Computed values

AM05 gives a Li-for-In substitution in wurtzite indium arsenide (sublattice concentration 1/18) (remark: doubtful: it includes the strain energy of another functional's geometry) a substitution energy of 1.1 eV.
hybrid DFT (HSE06) gives a Cd-for-Ga substitution (site 4 of 5) in monoclinic Ga5InP4As2 [#8] (sublattice concentration 1/15) (remark: doubtful: it includes the strain energy of another functional's geometry) a substitution energy of 1.6 eV.
DFT (LDA) predicts that Sn substituting for In (site 7 of 7) in In7AsSb6 [Cm] (1 in 21) (remark: doubtful: it includes the strain energy of another functional's geometry) has a substitution energy of 0.7 eV.
DFT (r2SCAN) predicts that a Ga-for-In substitution in tetragonal InNi9Sb2 [#123] (sublattice concentration 1/4) has a substitution energy of -0.7 eV.
r2SCAN+SOC predicts that an As-for-Si substitution in tetragonal RhTi2Si2 [#127] (sublattice concentration 1/12) (remark: doubtful: it includes the strain energy of another functional's geometry) has a substitution energy of 0.3 eV.
r2SCAN+D4+SOC predicts that a S-for-Br substitution in monoclinic ThBrCl [#11] (sublattice concentration 1/8) has a substitution energy of 0.0 eV.
MACE-MPA-0 (machine-learned potential) gives N substituting for Se in Ga3AlSeTe5 [Cm] (1 in 5) a substitution energy of 2.9 eV.
MACE-MPA-0 (machine-learned potential) gives O substituting for N (site 8 of 8) in Hf2Zr5TaN8 [P1] (1 in 16) a substitution energy of -1.6 eV.
PET-MAD-S 1.6 (machine-learned potential) predicts that an In-for-Zn substitution in rhombohedral ZnAu2Mg4 [#166] (sublattice concentration 1/7) has a substitution energy of 0.1 eV.
r2SCAN+D3(BJ)-ATM gives Bi substituting for Hg (site 2 of 3) in Hg3Zn2Se5 [Cm] (1 in 9) (remark: doubtful) a substitution energy of 0.4 eV.
hybrid DFT (HSE06) gives a Pb-for-Sc substitution in monoclinic ScYLi2Se4 [#10] (sublattice concentration 1/4) (remark: doubtful: it includes the strain energy of another functional's geometry) a substitution energy of 4.8 eV.
DFT (PBEsol) gives a Nb-for-Y substitution (site 1 of 2) in C-type yttria (sublattice concentration 1/16) a substitution energy of 4.7 eV.
PET-OMat-S (machine-learned potential) predicts that an Ir-for-Ge substitution in trigonal GST-147 (sublattice concentration 1/4) (remark: doubtful: it includes the strain energy of another functional's geometry) has a substitution energy of 0.8 eV.
DFT (r2SCAN) gives a Sb-for-S substitution (site 1 of 3) in tetragonal indium(III) sulfide [#141] (sublattice concentration 1/24) a substitution energy of 2.9 eV.
hybrid DFT (HSE06) predicts that a Hg-for-Ag substitution in orthorhombic AgCNS [#58] (sublattice concentration 1/8) has a substitution energy of 1.3 eV.
DFT (r2SCAN) predicts that a Na-for-Ti substitution in LT-PtTiGe (sublattice concentration 1/8) has a substitution energy of 3.3 eV.
DFT (r2SCAN) gives an As-for-Sb substitution (3-fold site) in hexagonal potassium vanadium antimonide [#191] (sublattice concentration 1/15) a substitution energy of -0.4 eV.
MACE-MPA-0+D3(BJ) (machine-learned potential) gives an Y-for-Ba substitution in cubic barium zirconate (sublattice concentration 1/8) (remark: doubtful) a substitution energy of 0.2 eV.
BEEF-vdW gives a Pt-for-Ga substitution in gallium antimonide (sublattice concentration 1/16) (remark: doubtful) a substitution energy of 0.5 eV.
PET-MAD-S 1.6 (machine-learned potential) predicts that a La-for-Y substitution (next to 6 Se) in cubic Y4Se3S [#221] (sublattice concentration 1/16) has a substitution energy of -0.2 eV.
hybrid DFT (HSE06) predicts that a Si-for-Al substitution (site 3 of 4) in monoclinic AlScN2 [#6] (sublattice concentration 1/8) has a substitution energy of 1.7 eV.
DFT (r2SCAN) predicts that a Pt-for-Pd substitution (next to 1 Bi, 7 Pd and 3 Se) in monoclinic BiPd4Se [#12] (sublattice concentration 1/16) has a substitution energy of 0.5 eV.
DFT (r2SCAN) predicts that an In-for-Sn substitution in orthorhombic SnTiS4 [#30] (sublattice concentration 1/4) has a substitution energy of 0.0 eV.
hybrid DFT (HSE06) predicts that a K-for-Y substitution (8-fold site) in hexagonal Y5Ge3 [#193] (sublattice concentration 1/20) has a substitution energy of 2.3 eV.
TM gives a Sb-for-Nb substitution in hexagonal NbBaO3 [#194] (sublattice concentration 1/8) (remark: doubtful: it includes the strain energy of another functional's geometry) a substitution energy of 4.2 eV.
PET-MAD-S 1.6+D3(BJ) (machine-learned potential) gives a P-for-Te substitution (next to 2 Cu) in monoclinic CuYTe2 [#10] (sublattice concentration 1/16) a substitution energy of 0.4 eV.
PET-OMAD-S (machine-learned potential) gives Sr substituting for K in KNa4I5 [Immm] (1 in 5) a substitution energy of -1.2 eV.
GAM predicts that a Bi-for-Ge substitution in orthorhombic SnCdGeO4 [#26] (sublattice concentration 1/4) (remark: doubtful: it includes the strain energy of another functional's geometry) has a substitution energy of 0.2 eV.
DFT (r2SCAN) predicts that an Au-for-Pd substitution in hexagonal PdZrAs [#194] (sublattice concentration 1/12) has a substitution energy of 1.2 eV.
PET-OMat-S (machine-learned potential) predicts that a Zn-for-Al substitution in monoclinic Al2Ca3Si2 [#12] (sublattice concentration 1/10) has a substitution energy of 0.0 eV.
SevenNet-l3i5 (machine-learned potential) predicts that Ni substituting for Al (11-fold site) in Fe5Al8 [I-43m] (1 in 16) has a substitution energy of -0.1 eV.
DFT (PBEsol) predicts that a Sn-for-Mg substitution (next to 2 Ag, 1 Au, 5 La and 4 Mg) in orthorhombic AgAuLa2Mg4 [#38] (sublattice concentration 1/16) has a substitution energy of -0.7 eV.